r²SCAN+rVV10 shifted to the HSE06 gap predicts that C8H24Ge4MnN2S10 (space group I-4) has a refractive index at long wavelengths of 1.98, an electronic permittivity of 3.90, a refractive index at 589 nm of 2.04, a birefringence at long wavelengths of 0.018, a birefringence at 589 nm of 0.018 and a Abbe number of 20.